crystal; symmetry; case; functional; remark; result
Lu₂ZnTiO₆; R-3; -; MS-B86bl; -; computed Eg (direct) 3.428 eV
Cd₄HgS₅; I-4m2; -; PBEsol; doubtful; "average high-frequency dielectric constant 7.368; n_avg (long-wavelength limit, mean over directions) 2.714"
YTeBr; Pmmn; (001)-plane biaxial strain: -1%; PET-MAD-S 1.6+D3(BJ) (machine-learned potential); -; atomic volume 34.0 Å³ per atom
YSH; P6₃/mmc; -; HSE06; -; "unit cell dimension a 3.752 angstrom; unit cell dimension c 7.390 angstrom; ρ_calc 4.496 g/cc; average nearest-neighbor distance 2.393 angstrom; shortest bond length from Y to its first coordination sphere 2.166 angstrom; longest Y–X distance (X = first-shell neighbor) 2.166 angstrom"
AgCd₂GaS₄; I-42m; -; PET-OMat-S (machine-learned potential); -; "G_Hill 18.62 GPa; Young's modulus (Voigt–Reuss–Hill average) 50.25 GPa; elastic constant C11 71.49 GPa; elastic constant C12 49.78 GPa; elastic constant C13 47.31 GPa; elastic constant C33 68.46 GPa"
Fe2CoPt6Ni3; C2/m; -; EAM (force field); -; atomic volume 12.7 Å³ per atom
Hf2TiRuN4; P2/m; -; optB86b-vdW; -; DOS within ~0.2 eV of EF 0.708 states/eV per atom
HfZrPtS6; Cm; -; LAK; doubtful: it includes the strain energy of another functional's geometry; heat of formation -1.32 eV atom⁻¹
ScZr₂; I4/mmm; -; MACE-MPA-0 (machine-learned potential); -; bulk modulus B 61 GPa
HfSn2S5Se; P3m1; -; HISS; -; computed Eg (direct) 2.267 eV
CuZrSe₂; P-3m1; -; optB88-vdW; -; computed bandgap 0.00 eV
ScBrI₂; C2/m; -; HSE06+D3; -; computed bandgap 2.27 eV